DFT results

We ran r²SCAN on K2HgCl4 (space group C2/m) and found that its mean electron mass is 0.51 electron masses.
We ran HSE on Ag1 Al2 K1 S4 (space group I-42m, tetragonal) and found that its mean electron mass is 0.29 electron masses.
We ran LDA (VWN) on As1 Ni1 Sc1 (space group F-43m, cubic) (remark: doubtful) and found that its mean electron mass is 1.04 electron masses.
When Li2ZnSnS3Se (space group P1) is calculated with HSEsol, the mean electron mass is 0.33 electron masses.
When As1 Cl6 Li2 Tl1 (space group R-3, rhombohedral) is calculated with HSE, the mean electron mass is 0.74 electron masses.
We ran r²SCAN on Ba2 H2 I2 O1 S1 (space group Cm, monoclinic) and found that its mean electron mass is 0.80 electron masses.
When CsGeO6I (space group P312) is calculated with GGA-PBEsol, the mean electron mass is 0.60 electron masses.
We ran r2SCAN+rVV10 on CdZn3S2Se2 (space group R3m) and found that its mean electron mass is 0.15 electron masses.